Simulation summary

Compound, Case, Method, Remark, ω_max of H (harmonic) [1/cm], H Bader charge [e]
interstitial H in amorphous In-Sn-Zn oxide (In:Sn:Zn = 4:1:1), "charge -1, with H bonded to Zn at 1.64 Å, In at 1.95 Å, and 2.68 Å from the nearest O", r2SCAN, a learned potential made the glass; this method's wavenumbers just missed their lab check, 1637, -0.47
V_OH defect (one H inside an O vacancy) in a-In-Si-Zn-O with In:Si:Zn = 3:1:2, "charge +1, with H bonded to In at 1.83 Å, In at 1.87 Å, and 2.33 Å from the nearest O", r2SCAN, a learned potential made the glass; this method's wavenumbers just missed their lab check, 1555, -0.39
H interstitial in an amorphous Sn-Zn mixed oxide (Sn:Zn = 1:1 by moles of metal), "charge -1, with H bonded to Sn at 1.77 Å, and 2.64 Å from the nearest O", r2SCAN, a learned potential made the glass; this method's wavenumbers just missed their lab check, 1617, -0.39
an O vacancy holding one H in amorphous Ga-Sn oxide (Ga:Sn = 1:1), "charge -1, with H bonded to Ga at 1.62 Å, Ga at 1.77 Å, and 2.13 Å from the nearest O", r2SCAN, a learned potential made the glass; this method's wavenumbers just missed their lab check, 1755, -0.47